4H-SiC, As–N complex (As(Si)–N(i)), 4H, q = 0, Si site (4 × C at 1.89–1.90 Å) / r²SCAN (remark: such values missed their lab check) / initial-state shift in C 1s core-electron binding energy (ΔCEBE) from its perfect-crystal value, for a single atom 1.1 Å from the defect center: 0.83 eV / initial-state shift in C 1s core-electron binding energy (ΔCEBE) from its perfect-crystal value, for a single atom 2.1 Å from the defect center: 0.78 eV / initial-state Si 2p core-level binding-energy shift relative to the perfect crystal (single atom 2.3 Å from the defect center, lower value of the 2 inequivalent sites at that distance): -0.03 eV / initial-state Si 2p core-level binding energy shift relative to the pristine crystal for an atom 2.3 Å from the defect center (higher value of 2 inequivalent site types at that distance): 0.15 eV / initial-state shift in Si 2p core-electron binding energy (ΔCEBE) from its perfect-crystal value, for a single atom 2.5 Å from the defect center: -0.57 eV / initial-state shift in C 1s core-electron binding energy (ΔCEBE) from its perfect-crystal value, for a single atom 2.6 Å from the defect center: 0.90 eV